DFT results

| Compound | Space group | Theory | Result | measured |
|---|---|---|---|---|
| CaCu3B | P-6m2 | MACE-MPA-0 (machine-learned potential) | Voigt–Reuss–Hill shear modulus 31.82 GPa; VRH-averaged elastic modulus E 83.09 GPa; single-crystal elastic constant C11 134.8 GPa; single-crystal elastic constant C12 49.13 GPa; single-crystal elastic constant C13 51.03 GPa; single-crystal elastic constant C33 84.34 GPa | - |
| W2Co3Al | Cmmm | EAM (force field) | Voigt–Reuss–Hill shear modulus 46.26 GPa; VRH-averaged elastic modulus E 127.4 GPa; ν_H 0.377; longitudinal acoustic velocity (polycrystalline average) 4.509 km s⁻¹; polycrystalline transverse sound velocity 2.004 km s⁻¹; θ_D from elastic constants 281.2 K | - |
| cubic V3HfC4 | Pm-3m | PET-MAD-S 1.6 (machine-learned potential) | Voigt–Reuss–Hill shear modulus 152.2 GPa; VRH-averaged elastic modulus E 377.5 GPa; highest Γ-point phonon frequency of the simulation cell 785.7 cm⁻¹; mixing energy relative to HfC and VC in the Fm-3m structure 119.8 meV atom⁻¹; ν_H 0.240; longitudinal acoustic velocity (polycrystalline average) 7.491 km s⁻¹ | - |
| orthorhombic CuGe2P3 | Imm2 | PET-MAD-S 1.6 (machine-learned potential) | Voigt–Reuss–Hill shear modulus 39.65 GPa; VRH-averaged elastic modulus E 101.4 GPa; ν_H 0.279; longitudinal acoustic velocity (polycrystalline average) 5.461 km s⁻¹; polycrystalline transverse sound velocity 3.022 km s⁻¹; θ_D from elastic constants 374.1 K | CuGe2P3 (phase not stated): Debye temperature 429 K (from elastic constants) |
| hexagonal MoYC2 | P63/mmc | PET-MAD-S 1.6 (machine-learned potential) | Voigt–Reuss–Hill shear modulus 137.5 GPa; VRH-averaged elastic modulus E 339.0 GPa; single-crystal elastic constant C11 380.9 GPa; single-crystal elastic constant C12 121.7 GPa; single-crystal elastic constant C13 126.6 GPa; single-crystal elastic constant C33 393.5 GPa | - |
| cubic AuLuBa2O6 | Fm-3m | PBEsol | Voigt–Reuss–Hill shear modulus 85.12 GPa; VRH-averaged elastic modulus E 214.2 GPa; single-crystal elastic constant C11 304.8 GPa; single-crystal elastic constant C12 69.35 GPa; single-crystal elastic constant C44 68.35 GPa | - |
| orthorhombic ordered MgSe0.25Te0.75 | Cmmm | r2SCAN | Voigt–Reuss–Hill shear modulus 36.16 GPa; VRH-averaged elastic modulus E 88.63 GPa; ν_H 0.226; longitudinal acoustic velocity (polycrystalline average) 4.670 km s⁻¹; polycrystalline transverse sound velocity 2.780 km s⁻¹ | - |
| Zn2Hg2SSe3 | P3m1 | PBEsol | Voigt–Reuss–Hill shear modulus 19.55 GPa; VRH-averaged elastic modulus E 52.79 GPa; single-crystal elastic constant C11 82.01 GPa; single-crystal elastic constant C12 46.80 GPa; single-crystal elastic constant C13 40.88 GPa; single-crystal elastic constant C33 110.0 GPa | - |